{"formula": "an O vacancy with added Cl near the interface of Al2O3 on As-terminated In0.5Ga0.5As(001)", "case": "1.0 Å into the amorphous Al2O3 from interface 1, the upper As-terminated (001) face of In0.5Ga0.5As against Al2O3", "xc": "TASK", "remark": "one site in one model; shallow levels aren't counted; the defect moves or rebonds away from this site; includes a wider rearrangement of the stack", "equilibrium charge state with E_F = E_VBM of In₀.₅Ga₀.₅As [e]": 1, "charge state with the lowest formation energy for E_F at the CBM of In₀.₅Ga₀.₅As [e]": -1}